DFT results

Compound, Symmetry, System, Functional, Remark, Result, observed
CuHfSiAs, "P4/nmm, tetragonal", -, r2SCAN+rVV10, -, bulk modulus 141 GPa, -
Ti3Sc2Si4, "P21/c, monoclinic", (100) face, "RPA, on RPBE's structures", -, adsorption energy of CO in the RPA -1.55 eV, -
TlTb5Te4, I4/m, -, r2SCAN+rVV10, -, density 8.59 g/cm³; energy above competing phases -1 meV/atom; states at Fermi level 0.37 per eV per atom, -
perovskite RuCaO3, -, He_i, DFT-r2SCAN, -, change of the cell's net moment with one He atom added 0.00 μB, -
Er4P3Te, P63/mmc, -, DFT-r2SCAN, -, formation energy -1.85 eV per atom, -
Hf4NiIr, I422, (110) surface, DFT-r2SCAN, -, surface energy 2.09 J/m², -
Pt5AgSe8, "F-43m, cubic", "(111) face, another cut", DFT-r2SCAN, -, surface energy 0.58 J/m², -
NbCr2O8, "C2/m, monoclinic", (10-1) face, r2SCAN+rVV10, perhaps lowered by a distortion, surface energy 0.44 J/m², -
TiTe5, Cmcm, -, r2SCAN+D4, -, bulk modulus 24 GPa, -
CrAlMgS4, "Imma, orthorhombic", -, DFT-HSE06, -, net magnetic moment 0.00 μB per atom, -
Ru7Ba2O18, "P-1, triclinic", Mg_i, DFT-r2SCAN, -, volume that one added Mg atom takes up 8.2 Å³; change of the cell's net moment with one Mg atom added 0.00 μB, -
MnKO2, "C2/m, monoclinic", (10-1) face, r2SCAN+U, -, adsorption energy of H2O on a metal or metalloid ion -0.81 eV; adsorption energy of CO on a metal or metalloid ion -0.19 eV; adsorption energy of CO on a metal or metalloid ion less that of H2O 0.62 eV, -
ScCo3Al2, P-3m1, -, DFT-r2SCAN, -, calculated band gap 0.00 eV, -
BiLaSe, "P4/nmm, tetragonal", -, r2SCAN+rVV10, -, energy of the cheapest swap of two unlike atoms 3.59 eV, -
Ga3Cu3Te4Se2, "C2, monoclinic", (310) face, r2SCAN+rVV10, -, surface energy 0.55 J/m², -
NbLaBa2O6, "C2/m, monoclinic", -, DFT-HSE06, -, calculated band gap 4.58 eV, -
XA-type CoFe2Si, -, (110) face, RPBE, -, adsorption energy of N by RPBE -0.57 eV, -
MgNi3P2, C2/m, -, DFT-PBEsol, -, shear modulus 64 GPa; Young's modulus 169 GPa, -
RhFe2, "Cmcm, orthorhombic", (001) face, DFT-r2SCAN, -, work function 4.67 eV, -
Sr3P2, "C2/m, monoclinic", -, r2SCAN+rVV10, -, net magnetic moment 0.00 μB per atom, -
VPbKO4, "Pnma, orthorhombic", -, DFT-r2SCAN, -, density 5.32 g/cm³; energy above competing phases -16 meV/atom; cohesive energy 5.05 eV/atom, -
fcc Ca, "Fm-3m, cubic", -, r2SCAN+rVV10, -, calculated band gap 0.00 eV, "band gap 0 eV (fcc, a metal, no gap)"
Ga2SiTe, I-42d, -, r2SCAN+rVV10, -, density 4.80 g/cm³; energy above competing phases 28 meV/atom; cohesive energy 3.52 eV/atom, -
Ga3NiGdGe, "I4/mmm, tetragonal", (116) face, DFT-r2SCAN, -, work function 3.92 eV, -
LuAl7Si16O48, "P1, triclinic", -, DFT-HSE06, -, calculated band gap with spin-orbit coupling 5.57 eV, -
MgSbF5, "C2/c, monoclinic", (11-2) face, r2SCAN+rVV10, -, surface energy 0.51 J/m², -
Nb6RuPd, Pm-3, -, DFT-r2SCAN, -, bulk modulus 208 GPa, -
SrV3O7, Pmmn, (101) surface, r2SCAN+U, -, surface energy 0.73 J/m², -
Cu3Pt4, "R3, rhombohedral", -, r2SCAN+rVV10, -, elongation of the equilibrium shape 1; flatness of the equilibrium shape 1.007; mean surface energy of the equilibrium shape 2.12 J/m²; formation energy of a 5 nm particle 0.105 eV per atom; sphericity of the equilibrium shape 0.94, -
La2WO6, Pmn21, Ce on La's site, the study of a defect in HSE06 (with r2SCAN's lattice and size correction), -, "defect's donor level by HSE06, below the conduction-band bottom 1.86 eV; defect's acceptor level by HSE06, above the valence-band top 3.84 eV; defect's deepest level by HSE06, from the nearer band edge 1.86 eV", -
coesite (SiO2), -, As_i, "the study of a defect (r2SCAN, against HSE06's band edges)", -, "defect's formation energy in mid-gap, under the growth that favours it 6.57 eV; interstitial's formation energy in mid-gap, from its element 6.57 eV", -
Al4CoMg, "Pmma, orthorhombic", "(012) face, no spin", DFT-r2SCAN, -, work function 4.27 eV, -